Simulation summary

| Crystal | Space group | Functional | Remark | Formation energy [eV per atom] |
|---|---|---|---|---|
| Ga$_3$B$_2$NAs$_4$ | R3m, No. 160 | optB86b-vdW | doubtful: it includes the strain energy of another functional's geometry | 0.01 |